{"compound": "the aqueous equilibrium [Cu(H2O)4]⁺ + C2H3N3 ⇌ [Cu(C2H3N3)(H2O)2]⁺ + 2 H2O", "system": "ligand, in any protonation state: 1,2,3-triazole", "method": "DLPNO-CCSD(T)/CBS//B3LYP-D4 plus ωB97M-V/SMD solvation with no outer waters", "remark": "the same calculation in ωB97M-V/SMD missed its lab check; the method's mean absolute error on like measurements is 9.5 log units", "log10 of the binding constant at 25 °C": 7.7}
{"compound": "substitution of C3H4N2 for H2O in aqueous [Ru(H2O)6]²⁺ to form [Ru(C3H4N2)(H2O)5]²⁺", "system": "ligand, in any protonation state: imidazole", "method": "DLPNO-CCSD(T)/CBS//B3LYP-D4 plus ωB97M-V/SMD solvation with no outer waters", "remark": "the same calculation in ωB97M-V/SMD missed its lab check; the method's mean absolute error on like measurements is 9.5 log units", "log10 of the binding constant at 25 °C": 10.2}